Computed values

compound	case	functional	remark	result
a Se vacancy with added 2 F near the interface of amorphous Al2O3 on monolayer WSe2	1.6 Å into the monolayer WSe2 from interface 1	r²SCAN+rVV10	one site in one model; includes a wider rearrangement of the stack; the passivant doesn't stay bonded at the defect; not checked against measurements	binding energy (positive if bound) relative to 2 free F atoms (charge -2 before and after) 10.38 eV
V_O with 2 added F near the m-HfO2(001)/a-SiO2 interface	2.5 Å into the monoclinic HfO2 from interface 1	HISS	one site in one model; not checked against measurements	binding energy (positive if bound) relative to 2 free F atoms (charge +2 before and after) 6.09 eV; binding energy (positive if bound) relative to 2 free F atoms (charge +1 before and after) 8.97 eV; binding energy (positive if bound) relative to 2 free F atoms (charge 0 before and after) 11.38 eV; binding energy (positive if bound) relative to 2 free F atoms (Fermi level at the VBM of monoclinic HfO2) 6.09 eV; binding energy (positive if bound) relative to 2 free F atoms (Fermi level at mid-gap of monoclinic HfO2) 9.64 eV; binding energy (positive if bound) relative to 2 free F atoms (Fermi level at the CBM of monoclinic HfO2) 10.47 eV